Computed values

Crystal; System; Functional; Remark; Core-level Co 2p3/2 binding-energy shift (relative to the substrate's own line) [eV]; Initial-state part of the Co 2p3/2 shift (relative to the substrate's own line) [eV]; Final-state (screening) part of the Co 2p3/2 shift (relative to the substrate's own line) [eV]
clean Co(0001) surface; "surface Co atom (bonded to 9 Co, and to 2 N of the adsorbate; level with the adsorbate-free surface's top heavy atom) beside intact adsorbed N2O, coverage 1.19 per nm²"; r²SCAN ΔSCF on r²SCAN+rVV10 geometries; "at best metastable, as a reacted form is lower; about the mean of a spin-split line"; -0.15; -0.14; -0.01